When rock-salt PbSe (Fm-3m) is calculated with LDA, the Poisson's ratio (Voigt–Reuss–Hill average) is 0.266, the longitudinal sound speed in the polycrystalline material is 3.510 km s⁻¹, the shear sound speed (polycrystalline) is 1.981 km s⁻¹ and the elastic-constant Debye temperature T<sub>D</sub> is 216.2 K. Experimentally, PbSe (Fm-3m) has a Poisson's ratio of 0.29 (300 K, ultrasonic pulse-echo), a longitudinal speed of sound of 3200 m/s (300 K, ultrasonic pulse-echo), a transverse speed of sound of 1760 m/s (NaCl type) and a Debye temperature of 138 K (200 K, calorimetric). We ran PBE on Cs2AgAlBr6 (Fm-3m) and found that its Poisson's ratio (Voigt–Reuss–Hill average) is 0.376, its longitudinal sound speed in the polycrystalline material is 2.608 km s⁻¹, its shear sound speed (polycrystalline) is 1.161 km s⁻¹ and its elastic-constant Debye temperature T<sub>D</sub> is 121.9 K.